Computed values

r²SCAN run on B3P2Bi (No. 156) finished: formation energy = 0.2 eV/atom
PBEsol run on SnPt3Ge2 (P6/mmm) finished: formation energy = -0.2 eV/atom